amorphous oxide of Ga and Zn in the atomic ratio 2:1, O atom (bonded to 3 Ga; 3.70 Å from the defect) at an O vacancy (charge +2; the missing O was bonded to 2 Ga and 2 Zn; nearest metals Ga at 2.2 Å, Zn at 2.4 Å, Ga at 2.4 Å, Zn at 2.7 Å and Zn at 2.8 Å) by DFT-r2SCAN (remark: not checked against measurements; a learned potential made the glass; without the cell's charged background, about 0.2 eV higher per unit of positive charge; with the core hole its sign may differ) -> initial-state O 1s core-level binding energy shift relative to the O average in the defect-free film 0.87 eV, initial-state ΔBE(O 1s) vs. the same atom without the defect 0.30 eV
amorphous In-Ga-Zn oxide (In:Ga:Zn = 1:4:1), O atom (bonded to 3 Ga; 2.85 Å from the defect) at an O vacancy (charge 0; the missing O was bonded to 2 Ga and 1 Zn; nearest metals Zn at 1.3 Å, Ga at 1.5 Å, Ga at 2.9 Å, Ga at 3.2 Å and Ga at 3.3 Å) by DFT-r2SCAN (remark: not checked against measurements; a learned potential made the glass; with the core hole its sign may differ) -> initial-state O 1s core-level binding energy shift relative to the O average in the defect-free film 0.24 eV, initial-state ΔBE(O 1s) vs. the same atom without the defect 0.12 eV
amorphous 1:3:6 indium-gallium-zinc oxide, O atom (bonded to 1 Ga and 2 Zn; 3.36 Å from the defect) at an O vacancy holding one H (charge +1; as H on metal; the missing O was bonded to 4 Zn; nearest metals Zn at 1.8 Å, Zn at 2.1 Å, Zn at 2.7 Å, Zn at 2.8 Å and Ga at 3.5 Å) by DFT-r2SCAN (remark: not checked against measurements; a learned potential made the glass; without the cell's charged background, about 0.2 eV higher per unit of positive charge; with the core hole its sign may differ) -> initial-state O 1s core-level binding energy shift relative to the O average in the defect-free film -0.32 eV, initial-state ΔBE(O 1s) vs. the same atom without the defect 0.13 eV
amorphous InGaZnO<sub>4</sub> generated with a cooling rate of 3 K/ps, O atom (bonded to 1 In and 2 Ga; 3.63 Å from the defect) at an O vacancy with one H 2.4 Å away (charge -1; as H on metal; the missing O was bonded to 2 Ga and 1 Zn; the metals nearest to the vacant site are Zn at 1.4 Å, Ga at 1.4 Å, Ga at 2.0 Å, Zn at 3.4 Å and Zn at 3.7 Å) by DFT-r2SCAN (remark: not checked against measurements; a learned potential made the glass; it may ionize in a larger cell; metals trap two of the electrons, and in HSE06 such forms are almost never as stable as charge +1; without the cell's charged background, about 0.2 eV higher per unit of positive charge; with the core hole its sign may differ) -> initial-state O 1s core-level binding energy shift relative to the O average in the defect-free film 0.07 eV, initial-state ΔBE(O 1s) vs. the same atom without the defect -0.04 eV